DFT results

Within DFT-r2SCAN, Ni3SiH (space group P4/mbm) is found to have a net moment of 0.0 μB per atom.
Within DFT-PBEsol, LaCoAl (space group C2/m, No. 12) is found to have a bulk modulus of 73 GPa.
Within r2SCAN+rVV10, CaAg₂Cd₁₀ (space group Fmmm, No. 69) is found to have a net moment of 0.0 μB per atom.
NaBa5(BO3)3Te (space group I4cm) was studied in DFT-HSE06, where its calculated least direct gap equals 2.35 eV and its density equals 4.74 g/cm³.
Within DFT-r2SCAN, the (041) surface of YGe3 (space group Cmcm) is found to have a surface energy of 0.9 J/m².
La₄Ga₃ (space group I4̄3d, No. 220) was studied in DFT-r2SCAN, where its energy of formation equals -0.5 eV per atom.
Within DFT-r2SCAN, the (101) HfCu₆Ga₆ surface (space group Immm, No. 71) (remark: on the HfCu2Ga2 side of (101), with the saddle 0.40 eV below the gas) is found to have a barrier to splitting gaseous NH3 in r2SCAN of 0.00 eV.
Sr₄H₂O₃ (space group R3̄m, No. 166) was studied in DFT-r2SCAN, where its volume equals 16 Å³ per atom.
Ta₂Te₃O₁₄ (space group P2₁/c, No. 14) was studied in DFT-r2SCAN, where its volume equals 12 Å³ per atom.
Within DFT-r2SCAN, La₂HfZrTa₂O₁₂ (space group Pc, No. 7) is found to have an energy of formation of -3.6 eV per atom.
TaW₃ (space group C2/m, No. 12) was studied in DFT-PBEsol, where its net moment equals 0.0 μB per atom.
CaHf₂Ti₂N₅ (space group C2/m, No. 12) was studied in DFT-r2SCAN, where its net moment equals 0.0 μB per atom.
Within r2SCAN+rVV10, the (111̄) cryolite-type Na₃ScF₆ surface is found to have a surface energy of 0.6 J/m².
Hf₂Zr₂TiC₄N (space group C2/m, No. 12) was studied in DFT-r2SCAN, where its calculated band gap equals 0.0 eV.
Within r2SCAN+D4, the (010) Au₅Bi₂Sb₄ surface (space group C2/c, No. 15) is found to have a surface energy of 0.6 J/m².
Within DFT-r2SCAN, the (211) Ta₆NiRh surface (space group Pm3̄, No. 200) (spin-paired calculation) is found to have a surface energy of 2.8 J/m².